Simulation summary

Within DFT-r2SCAN, cubic NaO3Ru (Im-3) is found to have a density of 5.30 g/cm³ and a cohesive energy of 4.54 eV/atom.
Within r2SCAN+rVV10, C3H4O2Se (P-1) is found to have an energy of formation of -0.35 eV per atom.
tetragonal Cr4Ge4Zr3 (I4/mmm) was studied in DFT-r2SCAN, where its energy of formation equals -0.48 eV per atom.
Na2TiN2 (P42/mcm) was studied in HSEsol, where its theoretical least direct gap equals 3.21 eV, its density equals 2.24 g/cm³ and its energy above competing phases equals 124 meV/atom.
Within DFT-PBE, orthorhombic B2O5SrZn (Ima2) is found to have an energy of formation of -2.35 eV per atom.
Within r2SCAN+rVV10, V5O4F2 (P-3m1) (remark: the magnetic order is undecided) is found to have a net moment of 0.00 μB per atom.
Within DFT-r2SCAN, Cd4MnS5 (R3m) is found to have an energy of formation of -0.86 eV per atom.
Within r2SCAN+rVV10, monoclinic AuCsS3 (C2/c) is found to have a net moment of 0.00 μB per atom.
Within DFT-r2SCAN, hexagonal BeCZr (P6_3/mmc) is found to have a volume of 10.4 Å³ per atom.
hexagonal PTaTi (P-62m) was studied in DFT-r2SCAN, where its volume equals 15.3 Å³ per atom.
trigonal CsF3Tl2 (P-3m1) was studied in DFT-HSE06, where its theoretical band gap equals 4.14 eV.
Within r2SCAN+rVV10, alpha-Fe2O3 (R-3c) is found to have a largest altermagnetic splitting of 0.43 eV, a mean altermagnetic splitting of 0.075 eV and a lead of the best altermagnetic order over the best other of 146.5 meV per magnetic atom.
monoclinic B2OsPtYb (C2/c) was studied in DFT-r2SCAN, where its volume equals 14.8 Å³ per atom.
Within DFT-r2SCAN, ScRhS3 (P-1) is found to have a volume of 19.3 Å³ per atom.
Within DFT-r2SCAN, monoclinic O6Sr2TeZn (P2_1/c) is found to have a Debye mean of the sound speeds of 3.28 km/s, a highest sound speed in any direction of 6.48 km/s, a lowest sound speed in any direction of 2.11 km/s, an acoustic impedance of a polycrystal of 35.9 MRayl and a least lattice thermal conductivity at 300 K by Cahill's model of 1.04 W/(m K).
Li4LuAs2 (R-3m) was studied in r2SCAN+rVV10, where its net moment equals 0.00 μB per atom.
Lu5Bi3 (P63/mcm) was studied in DFT-r2SCAN, where its volume equals 26.9 Å³ per atom.
monoclinic FO3STl (P2_1/m) was studied in DFT-HSE06, where its theoretical least direct gap equals 6.20 eV.
tetragonal Ag4InLa2Mg (P4/mmm) was studied in DFT-r2SCAN, where its energy of formation equals -0.32 eV per atom.
cubic F2Mn (Fd-3m) was studied in r2SCAN+U, where its largest atomic moment equals 4.08 μB, its magnetisation equals 0.00 T and its lead of parallel spins over the best other order equals -29 meV per magnetic atom. In experiments on F2Mn (rutile, P42/mnm), the ordered moment is 5 μB (for Mn).
Within DFT-r2SCAN, NbPb8Se (P-3m1) is found to have a volume of 29.2 Å³ per atom.
CrAs3O6 (Aem2) was studied in r2SCAN+U, where its density equals 4.34 g/cm³ and its energy above competing phases equals 80 meV/atom.
monoclinic Gd2O7Os (P2_1) was studied in DFT-r2SCAN, where its net moment equals 0.00 μB per atom.
tetragonal LaMnSi3 (I4mm) was studied in DFT-r2SCAN, where its largest atomic moment equals 2.56 μB, its magnetisation equals 0.30 T, its size of the spin polarisation at Fermi level equals 41 % and its lead of parallel spins over the best other order equals 9.4 meV per magnetic atom.